Task: estimate the rSCAN result for Ta2Ti2CN3 [Pmm2] (on the lattice of Hf2Ti2CN3).
Answer: N(E) within ~0.2 eV of E_F 0.419 states/eV per atom

Task: estimate the r²SCAN result for cubic LaH2 [#225] (at the lattice parameters of LuH2).
Answer: N(E) within ~0.2 eV of E_F 0.217 states/eV per atom and average Fermi velocity 7.196 10⁵ m/s

Task: estimate the PBE+SOC result for rock-salt HfC [Fm-3m].
Answer: N(E) within ~0.2 eV of E_F 0.138 states/eV per atom

Q: What does PBEsol give for hexagonal Ga2Sr [#191] (ε_[1-100] = -4.5%, uniaxial)?
A: The N(E) within ~0.2 eV of E_F is 0.426 states/eV per atom, the average Fermi velocity is 5.806 10⁵ m/s and the uniaxial stress (+ tensile, − compressive) is -5.551 GPa.

Task: estimate the r²SCAN result for cubic SnNb3 [#221] ([001], [110] shear strain component = +3.6%).
Answer: N(E) within ~0.2 eV of E_F 0.934 states/eV per atom, E_strain 6.104 meV per atom and τ_shear 3.066 GPa

Task: estimate the LDA result for rock-salt TiN [Fm-3m] (+0.75% uniaxial strain along [110]).
Answer: N(E) within ~0.2 eV of E_F 0.389 states/eV per atom, average Fermi velocity 7.491 10⁵ m/s, E_strain 0.800 meV per atom and uniaxial stress (+ tensile, − compressive) 3.645 GPa

Q: What does PBE give for MnP-type NiSi ((001) plane strained biaxially by +1.6%) (remark: doubtful: the k-mesh, or the interpolation on it, may be too coarse)?
A: The N(E) within ~0.2 eV of E_F is 0.255 states/eV per atom.

Task: estimate the PBE result for tetragonal HgCdTe2 [#123].
Answer: N(E) within ~0.2 eV of E_F 0.451 states/eV per atom and average Fermi velocity 7.133 10⁵ m/s

Q: What does LDA give for NaCl-type BiY?
A: The N(E) within ~0.2 eV of E_F is 0.152 states/eV per atom and the average Fermi velocity is 7.371 10⁵ m/s.

Task: estimate the PBEsol result for TaNbSe5 [Amm2] (at 1 GPa).
Answer: N(E) within ~0.2 eV of E_F 0.581 states/eV per atom

Task: estimate the r²SCAN result for orthorhombic Sn8AuPd [#21] ((100) plane strained biaxially by +1.5%) (remark: doubtful).
Answer: N(E) within ~0.2 eV of E_F 0.395 states/eV per atom and E_strain 2.732 meV per atom

Task: estimate the revPBE result for trigonal SnGeSi [#156] (remark: doubtful).
Answer: N(E) within ~0.2 eV of E_F 0.049 states/eV per atom

Q: What does r²SCAN give for hexagonal SnCu3 [#194] (ε_[1-100] = +3%, uniaxial)?
A: The N(E) within ~0.2 eV of E_F is 0.267 states/eV per atom and the uniaxial stress (+ tensile, − compressive) is 2.386 GPa.

Task: estimate the r2SCAN+rVV10 result for Mn2AsP2 [P63/mmc].
Answer: N(E) within ~0.2 eV of E_F 0.697 states/eV per atom

Q: What does PBE give for Hf2NbTaSi4 [Pmmm] (at 12 GPa)?
A: The N(E) within ~0.2 eV of E_F is 0.478 states/eV per atom.

Task: estimate the PBEsol result for cubic Tl4Pt [#229] (at 2 GPa).
Answer: N(E) within ~0.2 eV of E_F 0.576 states/eV per atom

Q: What does PBE give for cubic Mo [#229]?
A: The N(E) within ~0.2 eV of E_F is 0.636 states/eV per atom, the average Fermi velocity is 7.659 10⁵ m/s, the Hill-averaged shear modulus G_H is 117.5 GPa, the E_VRH is 305.8 GPa, the C11 is 454.1 GPa and the C12 is 158.5 GPa.
When it is measured, the shear modulus is 120 GPa (bcc), the Young's modulus is 325 GPa (bcc, 298 K), the C11 is 460 GPa (bcc) and the C12 is 176 GPa (bcc, single crystal, 298 K).

Task: estimate the r2SCAN+SOC result for rock-salt AgF [Fm-3m] (remark: doubtful).
Answer: N(E) within ~0.2 eV of E_F 0.068 states/eV per atom

Task: estimate the WC result for tetragonal FeMnCaP2 [#119] ((001) plane strained biaxially by +1%).
Answer: N(E) within ~0.2 eV of E_F 0.850 states/eV per atom, E_strain 2.625 meV per atom and mean biaxial stress (tension positive) 2.935 GPa

Task: estimate the PBEsol result for Cu3Au-type Pt3Ti (remark: doubtful).
Answer: N(E) within ~0.2 eV of E_F 0.365 states/eV per atom and average Fermi velocity 2.660 10⁵ m/s

Task: estimate the MS2 result for cubic PbIr3 [#221].
Answer: N(E) within ~0.2 eV of E_F 1.303 states/eV per atom

Task: estimate the PBE result for rock-salt InAs [Fm-3m].
Answer: N(E) within ~0.2 eV of E_F 0.564 states/eV per atom and average Fermi velocity 8.305 10⁵ m/s

Q: What does PBE give for tetragonal WNbO5 [#107] (at 1.5 GPa)?
A: The N(E) within ~0.2 eV of E_F is 0.274 states/eV per atom.

Task: estimate the PBE result for NbCo2Al [P4/mmm].
Answer: N(E) within ~0.2 eV of E_F 0.753 states/eV per atom, average Fermi velocity 3.707 10⁵ m/s, Hill-averaged shear modulus G_H 91.43 GPa, E_VRH 236.9 GPa, C11 301.6 GPa and C12 131.0 GPa